DFT results

Ag2MgGeTe4 (Pmn21, No. 31), temperature: 300
functional: r²SCAN
lattice thermal conductivity along the most conductive direction at 300 K (BTE, r2SCAN): 1.00 W/m·K
Tr(κ_L)/3 of the isotopically pure material at 300 K (BTE, r2SCAN functional): 0.89 W/m·K
r2SCAN BTE 4ph share of heat-carrying phonon scattering at T = 300 K: 23.5 %
Λ_50 at 300 K (phonon BTE, r2SCAN): 51.0 nm
BTE-calculated LTC along the a axis at 300 K using r2SCAN: 1.00 W/m·K
lattice thermal cond. κ_latt ∥ b (T = 300 K, r2SCAN, Boltzmann eq.): 0.76 W/m·K